With HSE06, we obtain for the (10-10) face of Ti-Ir-Pt compound TiIrPt [P63/mmc] (11.3 Å thick film) (remark: doubtful: it includes the strain energy of another functional's geometry) a surface energy of 2.2 J/m^2.
With PBEsol, we obtain for the (110) face of tantalum tungsten carbide (Ta2WC3) [I4/mmm] (8.8 Å thick film) a surface energy of 1.7 J/m^2.
Calculations on the (11-20) face of BKS2 [R-3c] (7.8 Å thick film) with BEEF-vdW (remark: doubtful: it includes the strain energy of another functional's geometry) yield a surface energy of 0.3 J/m^2.
Calculations on the (010) surface of Cs2Cd2SnTe4 [C2/m] (4.6 Å film) with SevenNet-l3i5 (machine-learned potential) yield a surface energy of 0.1 J/m^2.
With r²SCAN, we obtain for the (110) face of C3Si2Ta [Cmc21] (14.8 Å thick film) a surface energy of 2.5 J/m^2.
With PET-OMat-S (machine-learned potential), we obtain for the (10-10) face of Ta-Co-Al compound Ta2CoAl3 [P63/mmc] (4.4 Å thick film) a surface energy of 1.9 J/m^2.
Calculations on the (100) face of iron palladium aluminum boride (Fe2PdAl2B2) [Cmmm] (5.8 Å thick film) with HISS (remark: doubtful: it includes the strain energy of another functional's geometry) yield a surface energy of 2.3 J/m^2.
Calculations on the (001) face of FOV [P41212] (6.1 Å thick film) with WC (remark: doubtful: it includes the strain energy of another functional's geometry) yield a surface energy of 1.2 J/m^2.
Calculations on the (100) face of scandium iron carbide (ScFeC2) [P4/nmm] (6.6 Å thick film) with PBEsol+SOC (remark: doubtful: it includes the strain energy of another functional's geometry) yield a surface energy of 2.3 J/m^2.
With PBEsol, we obtain for the (10-10) face of Ru-Co-Ni compound RuCoNi2 [R-3m] (6.6 Å thick film) a surface energy of 2.7 J/m^2.
With MEAM (force field), we obtain for the (101) face of Ag-Cu compound Ag2Cu5 [I4/mmm] (8.2 Å thick film) a surface energy of 1.2 J/m^2.
Calculations on the (010) face of Nb-W-Mo compound NbWMo4 [Cmm2] (11.2 Å thick film) with PBEsol yield a surface energy of 3.1 J/m^2.
With HSE06, we obtain for the (001) face of monoclinic GeO2 [P21/c] (4.4 Å thick film) a surface energy of 1.5 J/m^2.
With TM, we obtain for the (100) face of rubidium potassium platinum telluride (RbKPtTe2) [Imm2] (8.0 Å thick film) (remark: doubtful: it includes the strain energy of another functional's geometry) a surface energy of 0.8 J/m^2.
Calculations on the (100) face of Ti-Mo compound TiMo6 [Fmmm] (6.3 Å thick film) with PBEsol yield a surface energy of 3.4 J/m^2.
With MACE-MPA-0 (machine-learned potential), we obtain for the (100) face of strontium scandium arsenide (SrScAs) [I4/mmm] (6.6 Å thick film) a surface energy of 0.7 J/m^2.
Calculations on the (100) face of Ti-Co-Al compound TiCo2Al [Imm2] (6.2 Å thick film) with PBEsol yield a surface energy of 2.6 J/m^2.
Calculations on the (100) face of Ru-Zn compound RuZn3 [I4/mmm] (3.7 Å thick film) with r²SCAN yield a surface energy of 1.6 J/m^2.
Calculations on the (001) face of titanium nickel phosphide (TiNiP) [Pnma] (3.4 Å thick film) with r²SCAN yield a surface energy of 2.3 J/m^2.
Calculations on the (110) surface of V5Pd7 [C2/m] (10.3 Å film) with optB88-vdW (remark: doubtful: it includes the strain energy of another functional's geometry) yield a surface energy of 2.3 J/m^2.
With r²SCAN, we obtain for the (110) face of Y-Sc-In-Al compound YScInAl [F-43m] (12.5 Å thick film) a surface energy of 1.1 J/m^2.
With r²SCAN, we obtain for the (110) face of Mg-Hf-In compound MgHf2In3 [P4/mmm] (8.8 Å thick film) a surface energy of 1.2 J/m^2.
With TM, we obtain for the (001) face of zirconium nickel silicide (ZrNiSi) [P4/nmm] (6.3 Å thick film) (remark: doubtful: it includes the strain energy of another functional's geometry) a surface energy of 2.1 J/m^2.
Calculations on the (100) face of Y-Sc-Au compound Y2ScAu [Imm2] (10.7 Å thick film) with PET-OMAD-S (machine-learned potential) yield a surface energy of 1.2 J/m^2.
With r2SCAN+rVV10, we obtain for the (001) face of Cd2SSe [Pmmn] (7.8 Å thick film) (remark: doubtful: it includes the strain energy of another functional's geometry) a surface energy of 0.7 J/m^2.
Calculations on the (100) face of magnesium zirconium antimonide (MgZrSb) [P4/nmm] (10.8 Å thick film) with r2SCAN+rVV10 yield a surface energy of 1.4 J/m^2.
With PET-OMat-S (machine-learned potential), we obtain for the (001) face of W-Rh compound WRh3 [Pmmn] (9.5 Å thick film) a surface energy of 2.3 J/m^2.
Calculations on the (100) surface of TiCoGe2 [P4/nmm] (7.4 Å film) with r2SCAN+rVV10 yield a surface energy of 2.0 J/m^2.
With HSE06, we obtain for the (10-10) face of Sr-Pd-Ga compound SrPd2Ga [P63/mmc] (11.3 Å thick film) (remark: doubtful: it includes the strain energy of another functional's geometry) a surface energy of 1.1 J/m^2.
Calculations on the (11-20) surface of Ca2AgAuAs2 [P-6m2] (6.6 Å film) with PET-MAD-S 1.6 (machine-learned potential) yield a surface energy of 0.9 J/m^2.
With SevenNet-0 (machine-learned potential), we obtain for the (001) surface of RuIr3Co [C2/m] (10.1 Å film) a surface energy of 2.5 J/m^2.
Calculations on the (110) face of tungsten ruthenium silicide (WRu2Si) [P4/mmm] (6.0 Å thick film) with PBEsol yield a surface energy of 2.8 J/m^2.